DFT results

detailed balance with unit sticking on r2SCAN+rVV10//rev-vdW-DF2 run on Si-terminated HfSi(210) (lattice constants b < c < a) with adsorbed HF (remark: the same calculation in rev-vdW-DF2 missed its lab check on binding energies) finished: log₁₀ of the desorption rate coefficient in s⁻¹ at 200 °C = 7.1, log₁₀ of the desorption rate coefficient in s⁻¹ at 300 °C = 8.5, log₁₀ of the desorption rate coefficient in s⁻¹ at 400 °C = 9.4
B3LYP-D4/C-PCM run on third transition state in the aqueous cleavage of the Ge-Si bond of Ge(OH)2-Si on an edge of a ten-atom cage cut from silicon and capped with H, as on a (100) face, with Si elsewhere (a cluster model of SiGe) by F⁻, 3 further explicit waters, etchant at 1 mol/L, associative path; at this point: H transfer finished: internuclear distance of the scissile Ge–Si bond to the leaving group = 4.233 Å, unsigned wavenumber of the imaginary mode = 1519 cm^-1
r2SCAN+rVV10 run on bare (110)-oriented In₀.₅Ga₀.₅As substrate, etch step *GaBr + HBr(g) → *GaBr-Br + H (on 1 As), where Br is shared with Ga (HBr splitting its H-Br bond; once the site has reacted with 1 HBr), computational cell spanning 1.46 nm² in the surface plane (remark: the alloy is an ordered stand-in; the molecule first splits at other atoms; the saddle covers only a later part of the step) finished: zero-point correction to the activation barrier (from the start of the path) = -0.01 eV, ΔZPE (separated reactants → TS) = 0.05 eV
hybrid DFT (HSE06) run on zinc-blende GaAs in F-43m, N on As's site next to Se on As's site, charge 0, spin 1/2, about Cs symmetry, nucleus: N with 4 Ga at 2.04 to 2.07 Å, part of the defect, 2.04 Å from the atom with the most spin (remark: this charge is never the stable one; the cell is far too small for this state) finished: atomic p spin population ρp (PAW sphere) = 0.001 electrons
DFT (r2SCAN) run on extra strontium atom in organosilicate glass (SiCOH) with one methyl group per three Si, charge state q = +2, arithmetic mean over cells (remark: not checked against measurements; the glass is a bond-switching model) finished: effective migration barrier over 10 Å, measured from the lowest site = 1.23 eV
HSE06 on r2SCAN geometries run on amorphous In-Ga-Zn oxide (In:Ga:Zn = 3:1:2), O atom (bonded to 1 In and 3 Zn; 3.17 Å from the defect) at an O vacancy (charge 0; the missing O was bonded to 1 In and 2 Zn; nearest metals Zn at 1.7 Å, Zn at 1.8 Å, In at 1.8 Å, In at 3.2 Å and Ga at 3.5 Å) (remark: such values missed their lab check; a learned potential made the glass) finished: C_Q(¹⁷O) = 3.17 MHz
HSE06 on r2SCAN geometries run on amorphous In-Ga-Zn oxide (In:Ga:Zn = 3:2:1), In atom (bonded to 6 O; to 5 O without the defect; 3.97 Å from the defect) at an O vacancy (charge 0; the missing O was bonded to 1 In and 2 Ga; nearest metals Ga at 1.5 Å, Ga at 1.7 Å, In at 2.7 Å, Ga at 3.3 Å and Zn at 3.6 Å) (remark: such values missed their lab check, which had only other elements; a learned potential made the glass) finished: C_Q(¹¹⁵In) = 242 MHz
harmonic transition-state theory on r2SCAN+rVV10//rev-vdW-DF2 run on reaction Cu(hfac)(vtms)* → Cu(CF3C(O)CC(CF3)O)(vtms)* + H* on Al-terminated θ-CuAl2(001) precovered with 13.7 H per nm², 1.83 nm² cell, hfac: hexafluoroacetylacetonate, vtms: vinyltrimethylsilane, SiC5H12 (remark: the same calculation in rev-vdW-DF2 missed its lab check on clean surfaces' barriers; the barrier may be far too high, as the path may not begin at the reactant's lowest pose; the surface itself rearranges; the layer rearranges into a higher form than its reference, and a lower one may exist; may include a further rebuilding of the surface; may be too fast, as any rise to the separated fragments isn't counted) finished: log₁₀ of the reaction probability per gas-surface collision at 300 °C, without blocking by the layer = -11.0